First-principles data

r²SCAN run on rhombohedral Ca₄IrO₆ (R3̄c), Fe-on-Ir substitution, 1 in every 4 substituted finished: net μ_spin per cell = 5 μB, maximum site-projected spin moment = 1.790 μB
r²SCAN+SOC run on tetragonal Y₂IrIn(110) surface (P4/mmm), 7.3 Å thin film finished: vacuum work function = 3.59 eV
PBEsol run on Sn2Ge3Si3 (Amm2), neutral H interstitial, 32-atom cell (remark: doubtful) finished: net μ_spin per cell = 0.333 μB, maximum site-projected spin moment = 0.020 μB
r²SCAN+rVV10 run on CoPt6Sn (P4/mmm) finished: electronic DOS in a window of about ±0.4 eV centered on the Fermi energy = 0.674 states/eV per atom, maximum site-projected spin moment = 2.428 μB